Computed values

When the He–W pair (neutral atoms, isolated) (lowest unrestricted SCF solution located) is calculated with scalar-relativistic r²SCAN, the net number of unpaired electrons at 0.1 Å is 4, the net number of unpaired electrons at 0.125 Å is 4, the net number of unpaired electrons at 0.15 Å is 4, the net number of unpaired electrons at 0.2 Å is 4, the net number of unpaired electrons at 0.25 Å is 4 and the net number of unpaired electrons at 0.3 Å is 4.
We ran scalar-relativistic MP2 on the Ne–Hf pair (neutral atoms, isolated) (lowest unrestricted SCF solution located) (remark: unlike r2SCAN's) and found that its net number of unpaired electrons at 0.7 Å is 0.00, its net number of unpaired electrons at 1 Å is 2, its net number of unpaired electrons at 1.1 Å is 2, its net number of unpaired electrons at 1.2 Å is 2, its net number of unpaired electrons at 1.3 Å is 2 and its net number of unpaired electrons at 1.4 Å is 2.
We ran scalar-relativistic CCSD(T) on an isolated pair of neutral Co and In atoms (lowest electronic state found, spin-unrestricted) (remark: unlike r2SCAN's) and found that its net number of unpaired electrons at 1.3 Å is 2 and its net number of unpaired electrons at 1.5 Å is 0.00.
We ran scalar-relativistic r²SCAN on an isolated pair of neutral P and Te atoms (lowest electronic state found, spin-unrestricted) and found that its net number of unpaired electrons at 0.7 Å is 1, its net number of unpaired electrons at 0.8 Å is 1, its net number of unpaired electrons at 0.9 Å is 1, its net number of unpaired electrons at 1 Å is 1, its net number of unpaired electrons at 1.1 Å is 1 and its net number of unpaired electrons at 1.2 Å is 1.
We ran scalar-relativistic r²SCAN on the P–Br pair (neutral atoms, isolated) (lowest unrestricted SCF solution located) and found that its net number of unpaired electrons at 1.8 Å is 2 and its net number of unpaired electrons at 2 Å is 2.
When the Mo–Hg pair (neutral atoms, isolated) (lowest unrestricted SCF solution located) is calculated with scalar-relativistic r²SCAN, the net number of unpaired electrons at 0.9 Å is 4, the net number of unpaired electrons at 1 Å is 2, the net number of unpaired electrons at 1.1 Å is 2, the net number of unpaired electrons at 1.2 Å is 2, the net number of unpaired electrons at 1.3 Å is 4 and the net number of unpaired electrons at 1.4 Å is 4.
We ran scalar-relativistic LDA on the Tl–Bi pair (neutral atoms, isolated) (lowest unrestricted SCF solution located) (remark: unlike r2SCAN's) and found that its net number of unpaired electrons at 0.45 Å is 2 and its net number of unpaired electrons at 2.2 Å is 0.00.
We ran scalar-relativistic CCSD(T) on the Sr–Lu pair (neutral atoms, isolated) (lowest unrestricted SCF solution located) (remark: unlike r2SCAN's) and found that its net number of unpaired electrons at 0.6 Å is 1 and its net number of unpaired electrons at 0.7 Å is 1.
When an isolated pair of neutral Fe and Ni atoms (lowest electronic state found, spin-unrestricted) is calculated with scalar-relativistic ωB97M-V (remark: unlike r2SCAN's), the net number of unpaired electrons at 2 Å is 6.
We ran scalar-relativistic LDA on the Mg–Sr pair (neutral atoms, isolated) (lowest unrestricted SCF solution located) (remark: unlike r2SCAN's) and found that its net number of unpaired electrons at 0.7 Å is 2, its net number of unpaired electrons at 0.8 Å is 2, its net number of unpaired electrons at 0.9 Å is 2, its net number of unpaired electrons at 1 Å is 2, its net number of unpaired electrons at 2.6 Å is 0.00 and its net number of unpaired electrons at 2.8 Å is 0.00.
We ran scalar-relativistic ωB97M-V on the C–Sr pair (neutral atoms, isolated) (lowest unrestricted SCF solution located) (remark: unlike r2SCAN's) and found that its net number of unpaired electrons at 1.8 Å is 0.00.
We ran scalar-relativistic PBE0 on the Lu–Os pair (neutral atoms, isolated) (lowest unrestricted SCF solution located) (remark: unlike r2SCAN's) and found that its net number of unpaired electrons at 0.45 Å is 3 and its net number of unpaired electrons at 0.5 Å is 3.
We ran scalar-relativistic r²SCAN on an isolated pair of neutral V and Re atoms (lowest electronic state found, spin-unrestricted) (remark: spin-contaminated, so the true ground state's may differ) and found that its net number of unpaired electrons at 1.8 Å is 0.00.
When the Mn–Rh pair (neutral atoms, isolated) (lowest unrestricted SCF solution located) is calculated with scalar-relativistic r²SCAN, the net number of unpaired electrons at 0.25 Å is 2, the net number of unpaired electrons at 0.3 Å is 0.00, the net number of unpaired electrons at 0.35 Å is 0.00, the net number of unpaired electrons at 0.4 Å is 2, the net number of unpaired electrons at 0.45 Å is 2 and the net number of unpaired electrons at 0.5 Å is 2.
When the Sc–Cu pair (neutral atoms, isolated) (lowest unrestricted SCF solution located) is calculated with scalar-relativistic r²SCAN, the net number of unpaired electrons at 0.6 Å is 2, the net number of unpaired electrons at 0.7 Å is 2, the net number of unpaired electrons at 0.8 Å is 2, the net number of unpaired electrons at 0.9 Å is 2, the net number of unpaired electrons at 1 Å is 2 and the net number of unpaired electrons at 1.1 Å is 2.
When the Li–Au pair (neutral atoms, isolated) (lowest unrestricted SCF solution located) is calculated with scalar-relativistic r²SCAN, the net number of unpaired electrons at 0.4 Å is 0.00, the net number of unpaired electrons at 0.45 Å is 0.00, the net number of unpaired electrons at 0.5 Å is 0.00, the net number of unpaired electrons at 0.6 Å is 0.00, the net number of unpaired electrons at 0.7 Å is 0.00 and the net number of unpaired electrons at 0.8 Å is 0.00.
When an isolated pair of neutral S and Mo atoms (lowest electronic state found, spin-unrestricted) is calculated with scalar-relativistic ωB97M-V (remark: unlike r2SCAN's), the net number of unpaired electrons at 1.4 Å is 2, the net number of unpaired electrons at 1.5 Å is 2, the net number of unpaired electrons at 1.6 Å is 2 and the net number of unpaired electrons at 1.8 Å is 2.
When the Mg–S pair (neutral atoms, isolated) (lowest unrestricted SCF solution located) is calculated with scalar-relativistic r²SCAN, the net number of unpaired electrons at 0.2 Å is 2, the net number of unpaired electrons at 0.25 Å is 2, the net number of unpaired electrons at 0.35 Å is 4, the net number of unpaired electrons at 0.4 Å is 4, the net number of unpaired electrons at 0.45 Å is 0.00 and the net number of unpaired electrons at 0.5 Å is 0.00.
We ran scalar-relativistic r²SCAN on the Ca–Re pair (neutral atoms, isolated) (lowest unrestricted SCF solution located) and found that its net number of unpaired electrons at 1.3 Å is 1, its net number of unpaired electrons at 1.4 Å is 1, its net number of unpaired electrons at 1.5 Å is 1, its net number of unpaired electrons at 1.6 Å is 1, its net number of unpaired electrons at 1.8 Å is 3 and its net number of unpaired electrons at 2 Å is 3.
We ran scalar-relativistic r²SCAN on the Se–W pair (neutral atoms, isolated) (lowest unrestricted SCF solution located) and found that its net number of unpaired electrons at 0.35 Å is 0.00, its net number of unpaired electrons at 0.4 Å is 2, its net number of unpaired electrons at 0.45 Å is 2, its net number of unpaired electrons at 0.5 Å is 0.00, its net number of unpaired electrons at 0.6 Å is 0.00 and its net number of unpaired electrons at 0.7 Å is 0.00.
When an isolated pair of neutral Cs and Hg atoms (lowest electronic state found, spin-unrestricted) is calculated with scalar-relativistic CCSD(T) (remark: unlike r2SCAN's), the net number of unpaired electrons at 0.7 Å is 1.
When the F–Sn pair (neutral atoms, isolated) (lowest unrestricted SCF solution located) is calculated with scalar-relativistic ωB97M-V (remark: unlike r2SCAN's), the net number of unpaired electrons at 0.4 Å is 1, the net number of unpaired electrons at 0.5 Å is 1 and the net number of unpaired electrons at 1 Å is 1.
When an isolated pair of neutral Ru and Tl atoms (lowest electronic state found, spin-unrestricted) is calculated with scalar-relativistic MP2 (remark: unlike r2SCAN's), the net number of unpaired electrons at 1.8 Å is 1.
We ran scalar-relativistic ωB97M-V on the Br–Zr pair (neutral atoms, isolated) (lowest unrestricted SCF solution located) (remark: unlike r2SCAN's) and found that its net number of unpaired electrons at 0.45 Å is 1 and its net number of unpaired electrons at 1.4 Å is 1.
We ran scalar-relativistic r²SCAN on the Kr–W pair (neutral atoms, isolated) (lowest unrestricted SCF solution located) and found that its net number of unpaired electrons at 0.8 Å is 2, its net number of unpaired electrons at 0.9 Å is 2, its net number of unpaired electrons at 1 Å is 2, its net number of unpaired electrons at 1.1 Å is 0.00, its net number of unpaired electrons at 1.2 Å is 0.00 and its net number of unpaired electrons at 1.3 Å is 0.00.
We ran scalar-relativistic r²SCAN on an isolated pair of neutral Ti and Ga atoms (lowest electronic state found, spin-unrestricted) and found that its net number of unpaired electrons at 1.2 Å is 1, its net number of unpaired electrons at 1.3 Å is 1, its net number of unpaired electrons at 1.4 Å is 1, its net number of unpaired electrons at 1.5 Å is 1, its net number of unpaired electrons at 1.6 Å is 1 and its net number of unpaired electrons at 1.8 Å is 5.
When the Nb–Ru pair (neutral atoms, isolated) (lowest unrestricted SCF solution located) is calculated with scalar-relativistic Hartree-Fock (remark: unlike r2SCAN's), the net number of unpaired electrons at 1.1 Å is 3.
We ran scalar-relativistic LDA on an isolated pair of neutral I and Cs atoms (lowest electronic state found, spin-unrestricted) (remark: unlike r2SCAN's) and found that its net number of unpaired electrons at 0.6 Å is 4 and its net number of unpaired electrons at 1.6 Å is 0.00.
When an isolated pair of neutral Nb and Re atoms (lowest electronic state found, spin-unrestricted) is calculated with scalar-relativistic r²SCAN (remark: spin-contaminated, so the true ground state's may differ), the net number of unpaired electrons at 0.8 Å is 0.00, the net number of unpaired electrons at 0.9 Å is 0.00, the net number of unpaired electrons at 1 Å is 0.00, the net number of unpaired electrons at 1.1 Å is 0.00, the net number of unpaired electrons at 1.2 Å is 0.00 and the net number of unpaired electrons at 1.3 Å is 0.00.
We ran scalar-relativistic ωB97M-V on the Na–Cd pair (neutral atoms, isolated) (lowest unrestricted SCF solution located) (remark: unlike r2SCAN's) and found that its net number of unpaired electrons at 0.8 Å is 1.
We ran scalar-relativistic r²SCAN on the As–Lu pair (neutral atoms, isolated) (lowest unrestricted SCF solution located) and found that its net number of unpaired electrons at 0.35 Å is 2, its net number of unpaired electrons at 0.4 Å is 0.00, its net number of unpaired electrons at 0.45 Å is 0.00, its net number of unpaired electrons at 0.5 Å is 0.00, its net number of unpaired electrons at 0.6 Å is 2 and its net number of unpaired electrons at 0.7 Å is 2.
We ran scalar-relativistic r²SCAN on the Ti–Sn pair (neutral atoms, isolated) (lowest unrestricted SCF solution located) and found that its net number of unpaired electrons at 0.6 Å is 2, its net number of unpaired electrons at 0.7 Å is 2, its net number of unpaired electrons at 0.8 Å is 2, its net number of unpaired electrons at 0.9 Å is 2, its net number of unpaired electrons at 1 Å is 2 and its net number of unpaired electrons at 1.1 Å is 2.